First-principles data

Crystal; Space group; Method; Remark; Average distance from the In site to its first coordination shell [angstrom]
In6N4PAs; P3m1; r2SCAN meta-GGA; doubtful: the result may have an error that comes from the set-up or the analysis; 2.275